First-principles data

When NbBiPb₂O₆ [P4/mmm] is calculated with PBEsol, the density is 8.987 g/cm³, the mean distance to the nearest neighbour is 2.225 Å, the lattice constant a is 4.222 Å, the lattice constant c is 8.418 Å and the mean distance from the Nb site to its 2 nearest neighbours is 1.914 Å.
We ran PET-MAD-S 1.6 (machine-learned potential) on GaW₄Te₈ [F-43m] and found that its formation energy is -0.1 eV/atom.